DFT results

An O atom (bonded to 1 In, 1 Ga and 1 Zn at 1.84 to 2.13 Å) (the lower in coupling of 2 such) in InGaZnO4 quenched into the amorphous state at 270 K ps⁻¹ (defect-free, melt-quenched sample 5) was studied in HSE06 on r²SCAN geometries (remark: such values missed their lab check; a learned potential made the glass), where its ¹⁷O quadrupole coupling C_Q (eQV_zz/h) equals 5.16 MHz.

Within LAK on r²SCAN geometries, an O atom (bonded to 1 In and 3 Zn; 2.77 Å from the defect) at an O vacancy (charge 0; the missing O was bonded to 3 In and 1 Zn; nearest metals In at 2.0 Å, In at 2.0 Å, In at 2.7 Å, Zn at 2.7 Å and Zn at 2.9 Å) in In-Zn-O in the amorphous phase (In:Zn at. ratio 1:3) (remark: such values missed their lab check; a learned potential made the glass; it may ionize in a larger cell) is found to have a ¹⁷O quadrupole coupling C_Q (eQV_zz/h) of 2.82 MHz.

Within HSE06 on r²SCAN geometries, an O atom (bonded to 4 Zn; 3.41 Å from the defect) at an O vacancy (charge 0; the missing O was bonded to 2 In and 2 Zn; nearest metals Zn at 2.1 Å, In at 2.3 Å, Zn at 2.3 Å, In at 2.5 Å and Zn at 2.9 Å) in amorphous phase of In-Ga-Zn-O with 5:1:6 cation stoichiometry (remark: such values missed their lab check; a learned potential made the glass; it may ionize in a larger cell) is found to have a ¹⁷O quadrupole coupling C_Q (eQV_zz/h) of 1.64 MHz.

An O atom (bonded to 2 In and 1 Zn; to 3 In and 1 Zn without the defect; 3.50 Å from the defect) at interstitial H (charge -1; as H on metal; nearest metals Zn at 1.7 Å, In at 1.7 Å, Zn at 2.5 Å, In at 3.1 Å and In at 3.3 Å) in amorphous phase of In-Ga-Zn-O with 5:1:3 cation stoichiometry was studied in HSE06 on r²SCAN geometries (remark: such values missed their lab check; a learned potential made the glass; usually not the lowest form at this charge), where its ¹⁷O quadrupole coupling C_Q (eQV_zz/h) equals 4.59 MHz.

Within HSE06 on r²SCAN geometries, an O atom (bonded to 2 In and 1 Zn; 3.73 Å from the defect) at an O vacancy holding one H (charge +1; as H on metal; the missing O was bonded to 4 In; nearest metals In at 2.1 Å, In at 2.2 Å, In at 2.2 Å, In at 2.4 Å and Zn at 3.5 Å) in amorphous In-Zn oxide (In:Zn = 1:1) (remark: such values missed their lab check; a learned potential made the glass) is found to have a ¹⁷O quadrupole coupling C_Q (eQV_zz/h) of -3.53 MHz.

Within LAK on r²SCAN geometries, an O atom (bonded to 2 In and 1 Zn at 1.94 to 2.13 Å) in amorphous phase of In-Ga-Zn-O with 3:1:2 cation stoichiometry (defect-free, melt-quenched sample 7) (remark: such values missed their lab check; a learned potential made the glass) is found to have a ¹⁷O quadrupole coupling C_Q (eQV_zz/h) of -2.11 MHz.

Within LAK on r²SCAN geometries, an O atom (bonded to 2 In and 1 Ga; 3.38 Å from the defect) at interstitial H (charge -1; as H on metal; nearest metals In at 1.9 Å, In at 1.9 Å, In at 2.9 Å, Zn at 3.3 Å and Ga at 3.4 Å) in amorphous phase of In-Ga-Zn-O with 2:1:1 cation stoichiometry (remark: such values missed their lab check; a learned potential made the glass; usually not the lowest form at this charge) is found to have a ¹⁷O quadrupole coupling C_Q (eQV_zz/h) of 2.91 MHz.

An O atom (bonded to 2 In and 2 Zn; 2.86 Å from the defect) at an O vacancy holding one H (charge +1; as H on metal; the missing O was bonded to 3 In; nearest metals In at 2.0 Å, In at 2.1 Å, In at 2.2 Å, In at 3.2 Å and Ga at 3.6 Å) in amorphous phase of In-Ga-Zn-O with 3:1:1 cation stoichiometry was studied in r2SCAN (remark: such values missed their lab check; a learned potential made the glass), where its ¹⁷O quadrupole coupling C_Q (eQV_zz/h) equals -3.52 MHz and its EFG asymmetry parameter η equals 0.84.